Calculated properties

Q: What does HSE06 hybrid DFT give for the (11-20) surface of AgMnSe2 [R3m] (5.5 Å film) (remark: not the ground state; doubtful: it includes the strain energy of another functional's geometry)?
A: The surface energy is 0.26 J/m2.

Task: estimate the DFT (PBEsol) result for Mn substituting for Co in Cr2Co [I4/mmm] (1 in 9).
Answer: energy of substitution 0.48 eV

Task: estimate the HISS result for a zinc-for-aluminum substitution in V2Rh9Al [P4/mmm] (1 out of 4).
Answer: near-Fermi-level density of states (DOS, window half-width ≈ 0.4 eV) 0.458 states/eV per atom

Q: What does r2SCAN meta-GGA give for Pd5PtGe3 [Amm2]?
A: The volume is 15.2 A^3/atom.

Task: estimate the r2SCAN meta-GGA result for a neutral aluminum-on-gallium antisite (4-fold site) in Ba2AuGa3Al4 [P-4m2] (supercell of 30 atoms).
Answer: mean radial displacement of the defect's first coordination shell (positive outward) 0.040 Å and maximum displacement of a host atom from its unrelaxed position 0.118 Å

Task: estimate the r2SCAN+SOC result for a La2WMoC3(010) slab [Cm] (8.5 Å thick film).
Answer: near-Fermi-level density of states (DOS, window half-width ≈ 0.2 eV) 0.466 states/eV per atom

Q: What does DFT (PBEsol) give for Mn3CoSe4 [P-43m] (remark: not the ground state; doubtful)?
A: The volume is 22.8 A^3/atom.

Q: What does r2SCAN+D3(BJ)-ATM give for the (110) surface of Sc5As4Se [I4/m] (6.0 Å film)?
A: The surface energy is 1.44 J/m2.

Task: estimate the r2SCAN meta-GGA result for HfZr2Rh2NiAl3 [Amm2].
Answer: calculated energy gap 0.00 eV

Task: estimate the DFT (PBEsol) result for Fr2NiHF3 [Fmm2].
Answer: enthalpy of formation -1.74 eV per atom

Task: estimate the r2SCAN meta-GGA result for a neutral magnesium-on-platinum antisite in MgPtTe [F-43m] (supercell of 24 atoms).
Answer: near-Fermi-level density of states (DOS, window half-width ≈ 0.4 eV) 0.262 states/eV per atom

Task: estimate the BEEF-vdW result for YScTi2O7 [C2] (remark: doubtful: it includes the strain energy of another functional's geometry).
Answer: enthalpy of formation -3.38 eV per atom

Q: What does MACE-MPA-0 (machine-learned potential) give for Sr2ZnSbP [Ima2]?
A: The enthalpy of formation is -0.85 eV per atom.

Task: estimate the DFT-LDA result for a K2NiF4-type Cs2AgF4(001) slab [I4/mmm] (14.4 Å thick film).
Answer: workfunction 4.29 eV

Q: What does HSE06 hybrid DFT give for Bi2Ge2O7 [C2/m]?
A: The calculated direct band gap is 3.156 eV.

Task: estimate the r2SCAN meta-GGA result for a neutral Y vacancy (site 4 of 4) in Y6ScInN8 [P2/m] (32-atom cell).
Answer: mean radial displacement of the defect's first coordination shell (positive outward) 0.160 Å and maximum displacement of a host atom from its unrelaxed position 0.161 Å

Task: estimate the HISS result for a Ni6In2C(111) slab [Fm-3m] (17.3 Å thick film) (remark: doubtful: it includes the strain energy of another functional's geometry).
Answer: surface energy 1.62 J/m2

Task: estimate the PET-OMat-S (machine-learned potential) result for Cd substituting for Li in Rb2LiAs [Cmcm] (1 in 8).
Answer: energy of substitution 0.36 eV

Q: What does HSE06 hybrid DFT give for Cl substituting for O (site 1 of 3) in B-V2O5 [C2/c] (3.33% Cl) (remark: doubtful)?
A: The total magnetization of the cell is 1 μ_B.

Task: estimate the r2SCAN+D3(BJ)-ATM result for ZrSn3Se8 [P2/m].
Answer: calculated energy gap 0.36 eV

Task: estimate the DFT (PBEsol) result for a niobium-for-titanium substitution in ordered Zr0.5Ti0.5SiO4 [Cm] (1 out of 4).
Answer: total magnetization of the cell 1 μ_B and largest on-site spin moment 0.222 μ_B

Task: estimate the DFT (PBEsol) result for the (001) surface of VIr2 [I41/amd] (17.3 Å film).
Answer: net magnetization 0.05 Bohr magnetons per atom

Q: What does MEAM (force field) give for Mn2CoNi [I-4m2]?
A: The C44 is 75.08 GPa, the Voigt-Reuss-Hill Poisson ratio ν_VRH is 0.343, the isotropic aggregate VP is 5.442 km s⁻¹, the polycrystalline shear wave velocity is 2.662 km s⁻¹ and the Debye temperature (elastic) is 393.4 K.

Q: What does DFT (PBEsol) give for a neutral fluorine-site vacancy (site 1 of 2) in CsH4AlO2F4 [C2/c] (supercell of 24 atoms)?
A: The total magnetization of the cell is 1 μ_B and the largest on-site spin moment is 0.047 μ_B.